Calculated properties

formula & symmetry & case & theory & remark & result \\
\hline
cesium rhodium nickel sulfide (Cs2Rh2NiS4) & Fmmm, no. 69 & (110)-oriented surface, 7.6 Å thick & HSE03 & doubtful: this k-mesh is coarse for a metal & E_vac − EF 3.71 eV \\
PbCaTe2 & P4/mmm & - & hybrid DFT (HSE06) & - & unit cell dimension a 4.565 Å; cell parameter along the c axis 6.462 Å; mass density 6.196 g/cm3; average nearest-neighbor distance ⟨dNN⟩ 3.228 Å; average distance from Pb to its 6 nearest neighbors 3.229 Å \\
Mg4La5Ag & P4/mmm & Li substituting for Ag, 1 in 4 & r2SCAN+D3(BJ)-ATM & doubtful: it includes the strain energy of another functional's geometry & substitution energy 0.67 eV \\
bismuth scandium telluride (BiScTe3) & R3m, no. 160 & two-dimensional (2D) nanosheet, 1-layer-thick film & HSE06+D3 & - & computed electronic band gap 0.92 eV \\